First-principles data

Ti2AgAl (P3m1) by PBEsol (remark: doubtful) -> density of states within about 0.2 eV of the Fermi level 0.542 states/eV per atom
AgAl3 (P6_3/mmc), constrained to the IrAl3 lattice by PBEsol -> density of states within about 0.2 eV of the Fermi level 0.404 states/eV per atom
TiMoC (I41md) by PBEsol -> density of states within about 0.2 eV of the Fermi level 0.680 states/eV per atom, shear modulus (Hill average) 83.20 GPa, Young's modulus (Hill average) 220.5 GPa, elastic constant C11 458.3 GPa, elastic constant C12 142.4 GPa, elastic constant C13 112.7 GPa
rock-salt ZrC (Fm-3m), (001)-plane biaxial strain: +2.25%, cell clamped out of plane by PBEsol+SOC -> density of states within about 0.2 eV of the Fermi level 0.153 states/eV per atom, mean Fermi velocity 5.348 10⁵ m/s